Calculated properties

When an antimony atom occupying a carbon lattice site in 3C-SiC (charge +1, no free-carrier scattering) is calculated with PBEsol (partly with r²SCAN force constants) + T-matrix and Boltzmann transport (remark: the same calculation in r2SCAN missed its lab check on dopants that give free carriers; the defect's scattering is probably a little low; may not be converged in the phonon mesh; rough, as it's largely extrapolated to long waves), the lattice thermal conductivity at 300 K for a defect concentration of 1 × 10²¹ cm⁻³ is 51.9 W m-1 K-1.